First-principles data

## monoclinic Cu₃YRb₂F₁₂ in C2
DFT (r2SCAN) results
d_NN(Cu–F): 1.88 Å
d_NN(Y–F): 2.19 Å
d_NN(Rb–F): 2.99 Å

## tetragonal Rh₃MnLa₂Ge₄ in P-4m2
DFT (r2SCAN) results
E_form: -0.84 eV atom⁻¹

## rhombohedral RbCs₄F₆ in R-3c
DFT (r2SCAN) results
Cs 5p electron count per atom (filled states): 5.9
occupied Cs 5p band centre relative to the VBM: -4.99 eV
Rb 4p electron count per atom (filled states): 6.0
occupied Rb 4p band centre relative to the VBM: -7.30 eV
F 2p electron count per atom (filled states): 5.7
occupied F 2p band centre relative to the VBM: -0.57 eV

## ThPaO4 in R-3m
DFT (r2SCAN) results
absolute value of the spin moment μ_S at the Pa site (SOC included): 0.61 μ_B
net spin magnetic moment including spin–orbit interaction: 0.89 μB per formula unit

## NiAs-type ScTe
r²SCAN+rVV10 results
ρλ product along the least favorable axis: 26.2 ×10⁻¹⁶ Ω m²

## trigonal AlZnLiF₆ in P-31c
DFT (r2SCAN) results
K_0: 59 GPa

## Ba8Bi4O17 in Cm
DFT (r2SCAN) results
electron effective mass for density of states calculations: 2.3 m_0
CB effective density of states at room temperature: 8.6e+19 cm^-3
CB1–CB2 separation: 0.66 eV
hole effective mass: 1.4 m_0
m_h* (DOS): 1.6 m_0
effective density of states in the valence band at room temperature: 5.1e+19 cm^-3

## orthorhombic GaCaRbF₆ in Imma
DFT (r2SCAN) results
electron mass parallel to the a-axis: 0.55 m_0
electron effective mass along c: 0.57 m_0
electron effective mass along b: 0.61 m_0

## orthorhombic Ca₂Rb₃H₄F₃ in Immm
r²SCAN with spin–orbit coupling results
VB spin splitting: 0.00 meV
linear spin-splitting coefficient for holes: 0.00 eV Å
CB spin splitting: 0.00 meV
CB spin-splitting coefficient α: 0.00 eV Å

## antiperovskite PbSr₃O in Pm-3m
r²SCAN+rVV10 results
calculated bandgap energy: 0.00 eV

## hexagonal AgLiC₂ in P-6m2
DFT (r2SCAN) results
K_0: 44 GPa

## triclinic In₂(C₂O₄)(SeO₃)₂·4H₂O in P-1
hybrid DFT (HSE06) results
calculated minimum direct band gap: 5.32 eV
calculated E_gap with SO coupling: 5.08 eV

## monoclinic AuCoS₂ in P2/c
DFT (r2SCAN) results
modulus of rigidity (G): 50.4 GPa
elastic modulus (E): 132 GPa
lateral contraction ratio ν: 0.31
ρ: 8.00 g/cc
bulk modulus: 113 GPa
universal anisotropy index A^U: 0.84

## Cu4AgAu5 in P4/mmm
DFT (r2SCAN) results
absorption cross section per unit volume of a small sphere in water from 400 to 700 nm: 30 μm²/μm³
absorption cross section per unit volume of a small sphere in water from 700 to 1350 nm: 1.3 μm²/μm³

## tetragonal V₂BiLaO₈ in I-4m2
DFT (r2SCAN) results
K_0: 118 GPa

## monoclinic MgAgKS₂ in P2/c
r²SCAN+rVV10 results
K 3p electron count per atom (filled states): 6.0
occupied K 3p band centre relative to the VBM: -13.66 eV
Ag 4d electron count per atom (filled states): 9.7
occupied Ag 4d band centre relative to the VBM: -3.66 eV
S 3p electron count per atom (filled states): 5.2
occupied S 3p band centre relative to the VBM: -2.06 eV